LDA run on tetragonal intermetallic ZrAl (P4/mmm) finished: volume = 18.3 Å³ per atom
HISS+SOC run on LiCu2VSe4 (P-42m) finished: volume = 24.7 Å³ per atom
r2SCAN+D3(BJ) run on trigonal SnHfS2Te2 (P3m1) finished: volume = 27.2 Å³ per atom
SOGGA11 run on tetragonal magnesium beryllium lead arsenide (MgBePb2As4) (I-4) finished: volume = 25.9 Å³ per atom